With HSE06 (partly with r2SCAN force constants) + T-matrix and Boltzmann transport, we obtain for substitutional Sn on the C site in zinc-blende silicon carbide (+3 charge state with 3 unpaired e⁻, excluding scattering by free carriers) (remark: the same calculation in r2SCAN missed its lab check on dopants that give free carriers; the defect's scattering is probably a little low; leaves out scattering by the defect's spin or reorientation; may not be converged in the phonon mesh; from a small supercell, whose images affect the defect strongly) a κph (T = 300 K, n_def = 1 × 10¹⁷ cm⁻³) of 538 W m⁻¹ K⁻¹, a 300 K lattice thermal conductivity at a defect density of 1E18 cm-3 of 515 W m⁻¹ K⁻¹, a κph (T = 300 K, n_def = 1 × 10¹⁹ cm⁻³) of 404 W m⁻¹ K⁻¹ and a κ_latt(300 K) at a defect concentration of 1×10²⁰ cm⁻³ of 176 W m⁻¹ K⁻¹.